DFT results

r2SCAN ΔSCF on r2SCAN+rVV10 geometries gives a Si atom (bonded to H and 3 N, and to N of the surface) of intact adsorbed SiH(NMe2)3 on distorted, bare (100) slab of cubic TaN (adsorbed at an areal density of 0.65/nm²) (remark: not checked against measurements; the thin slab distorts; the surface is metastable, as it has a lower form; the slab is probably too thin, so it may be 0.4 eV off) a core-level Si 2p3/2 binding-energy shift (relative to Si bonded to H and 3 N in gaseous SiH(NMe2)3, after adding the adsorbate-free surface's work function) of -0.93 eV, an initial-state part of the Si 2p3/2 shift (relative to Si bonded to H and 3 N in gaseous SiH(NMe2)3, after adding the adsorbate-free surface's work function) of 1.83 eV and a final-state (screening) part of the Si 2p3/2 shift (relative to Si bonded to H and 3 N in gaseous SiH(NMe2)3, after adding the adsorbate-free surface's work function) of -2.76 eV.